Computed values

Q: What does PET-OMAD-S (machine-learned potential) give for LiBiSe3 (R-3c)?
A: The ΔH_f is -0.2 eV/atom.